{"compound": "InGaZnO4", "space_group": "P2/m", "system": "Zn on In's site, Ga and Zn ordered in rows, charge -1, on the In site with 6 O at 2.15 to 2.21 Å", "method": "r2SCAN meta-GGA", "QTAIM charge of a single Zn atom 3.5 Å away from the defect centre [e]": 1.32}